compound, space group, system, measured, method, remark, result
Hf2Zr4AgAu, P4/mmm, -, -, DFT (PBEsol), -, cell volume per atom 20.6 A^3/atom
PtTeSeS3, P-1, -, -, rVV10, doubtful: the gap is so narrow that the bands may be crossed or inverted, calculated band gap 0.12 eV
Co3RhNi4Cu6, Pm, -, -, PET-OMat-S (machine-learned potential), -, "GH 72.78 GPa; Hill-averaged Young's modulus 190.4 GPa; highest Γ-point phonon frequency of the simulation cell 285.5 cm-1; energy of mixing ΔE_mix (reference states: Co2Ni2Cu3 and Rh2Ni2Cu3, both in space group R-3m) 1.336 meV atom⁻¹; polycrystalline Poisson's ratio ν (Hill average) 0.308; polycrystalline longitudinal elastic wave velocity vl 5.325 km/s"
Zr2GaSb3, P-4m2, "tungsten replacing zirconium, 1-in-8 replacement", -, PET-MAD-S 1.6 (machine-learned potential), -, substitution energy E_sub 2.81 eV
MgBi2Te4, R-3m, -, -, rVV10, without LO-TO splitting, highest-frequency Γ mode without LO–TO splitting 190 cm-1
HgGaSbTe, R3m, -, -, PET-OMAD-S (machine-learned potential), -, elastic stiffness c44 17.07 GPa; polycrystalline Poisson's ratio ν (Hill average) 0.313; polycrystalline longitudinal elastic wave velocity vl 3.138 km/s; vt (polycrystal) 1.636 km/s; elastic Debye temperature θD 172.9 K
NbW2S4Te2, Cm, "2D sheet, 2-layer slab", -, r2SCAN+rVV10, -, electron work function 5.52 eV
Pt2PdAl, P4/mbm, "neutral palladium-on-aluminum antisite, supercell size: 32 atoms", -, HSE03, -, N(E) within ~0.4 eV of EF 0.568 states/eV per atom
Ru2Ir3Zn(101) surface, P4/mmm, 13.1 Å thin film, -, r2SCAN meta-GGA, -, electron work function 4.63 eV
Pd12Ag3Ge, P4/mmm, "neutral germanium-on-palladium antisite (site 1 of 5), supercell size: 32 atoms", -, rev-vdW-DF2, -, N(E) within ~0.4 eV of EF 0.812 states/eV per atom
ordered Sr0.8Ca0.2S, I4/mmm, -, -, DFT (PBEsol), -, K0 55 GPa
germanium-III, -, -, "a = 5.93, c = 6.98 Å (st12)", r2SCAN meta-GGA, -, lattice constant a 5.949 Å; lattice parameter c 7.087 Å